Calculated properties

Formula, Case, Method, Remark, "Excess energy per surface area (mean of both faces, relative to the equally strained crystal) [J/m²]", Energy relative to the bulk monoclinic (P21/c) phase without strain [meV per cation]
unsupported 8-cation-layer (011) slab cleaved from ferroelectric o-Hf0.5Zr0.5O2 (Pca21), "polar c axis, alternating Hf and Zr planes, under -3% biaxial strain, clean surfaces", PBEsol on r2SCAN+rVV10 geometries, not checked against measurements; includes the effect of the field from its faces' net charge; it may have no barrier to the lower form; only metastable, 1.988, 668.3